Computed values

Q: What does r2SCAN+U give for a (010)-oriented surface of triclinic nickel metavanadate?
A: The ionisation energy is 7.80 eV.